Calculated properties

According to r²SCAN+D3(BJ), an As_P center in SrHfP2O8 (space group C2/m) (1 out of 6) has a substitution energy E_sub of 4.14 eV.